tetragonal (P42/nmc) Hf0.5Zr0.5O2 with La on 6.25% of the cation sites and Cl on 3.12% of the anion sites, stress-free, one quasi-random Hf15Zr15La2O62Cl2 cell by LDA (remark: the same calculation in r2SCAN+rVV10 missed its lab check; the tetragonal cell is distorted, and is tetragonal only on average) -> E − E_Pca2_1 20.8 meV per formula unit
Zn/W co-doped tetragonal Hf0.5Zr0.5O2 (P42/nmc) with 6.25% Zn and 6.25% W on the cation sites, cell and ions relaxed to zero stress, single Hf14Zr14Zn2W2O64 SQS cell by r²SCAN+rVV10 (remark: this method missed its lab check) -> E − E_Pca2_1 26.1 meV per formula unit
tetragonal P42/nmc HfO2 co-doped with Gd on 6.25% of cation sites and F on 3.12% of anion sites, cell and ions relaxed to zero stress, single Hf30Gd2O62F2 SQS cell by r2SCAN (remark: the same calculation in r2SCAN+rVV10 missed its lab check) -> E − E_Pca2_1 68.0 meV per formula unit
monoclinic (P21/c) HfO2 with Y on 3.12% of the cation sites and P on 3.12% of the cation sites, stress-free, one quasi-random Hf30YPO64 cell by r²SCAN+rVV10 (remark: not checked against measurements) -> E − E_Pca2_1 -36.4 meV per formula unit
antipolar Pbca phase of Hf0.5Zr0.5O2 with Ho substituted on 18.8% of the cation sites and 4.69% of the O sites vacant for charge compensation, cell and ions relaxed to zero stress, single Hf13Zr13Ho6O61 SQS cell by r²SCAN+rVV10 (remark: not checked against measurements; the polar phase is strongly distorted; a more distorted form of the stress-free polar phase is lower; the antipolar phase is strongly distorted; a more distorted form of the stress-free antipolar phase is lower) -> E − E_Pca2_1 -19.6 meV per formula unit
La-doped m-Hf0.25Zr0.75O2 (P21/c), 6.25 cat% La, with 1.56% compensating O vacancies, cell and ions relaxed to zero stress, single Zr23Hf7La2O63 SQS cell by LDA (remark: not checked against measurements) -> E − E_Pca2_1 -16.3 meV per formula unit
m-phase Hf0.5Zr0.5O2 (P21/c) containing barium at 6.25% and niobium at 12.5% of all cations, cell and ions relaxed to zero stress, single Hf13Zr13Nb4Ba2O64 SQS cell by HSE06 on r²SCAN+rVV10 geometries (remark: not checked against measurements; the monoclinic phase is strongly distorted) -> E − E_Pca2_1 -85.4 meV per formula unit
antipolar orthorhombic (Pbca) HfO2 with Mg on 3.12% of the cation sites and W on 3.12% of the cation sites, stress-free, one quasi-random Hf30MgWO64 cell by r2SCAN (remark: not checked against measurements) -> E − E_Pca2_1 -15.0 meV per formula unit
sulfur-substituted monoclinic HfO2, space group P21/c, with S on 1.56% of anion sites, supercell of Hf32O63S, σ_ij = 0 for all components by HSE06 on r²SCAN+rVV10 geometries (remark: not checked against measurements) -> E − E_Pca2_1 -67.7 meV per formula unit
t-HfO2 (P42/nmc) with 1.56% C on the anion sites and 1.56% compensating O vacancies (per O site), supercell of Hf32CO62, σ_ij = 0 for all components by HSE06 on r²SCAN+rVV10 geometries (remark: the same calculation in r2SCAN+rVV10 missed its lab check; the tetragonal cell is distorted, and is tetragonal only on average) -> E − E_Pca2_1 37.6 meV per formula unit
antipolar orthorhombic (Pbca) ZrO2 with V on 6.25% of the cation sites and N on 3.12% of the anion sites, stress-free, one quasi-random Zr30V2O62N2 cell by HSE06 on r²SCAN+rVV10 geometries (remark: not checked against measurements) -> E − E_Pca2_1 11.0 meV per formula unit
tetragonal P42/nmc Hf0.5Zr0.5O2 co-doped with Al on 3.12% of cation sites and H on 1.56% of anion sites, cell and ions relaxed to zero stress, single Zr16Hf15AlO63H SQS cell by r²SCAN+rVV10 (remark: this method missed its lab check) -> E − E_Pca2_1 38.4 meV per formula unit